Simulation summary

RPA@r2SCAN predicts that O6 Pb2 Sc1 Ta1 (I4/m) has an energy relative to the Fm-3m structure of -16.37 meV/atom.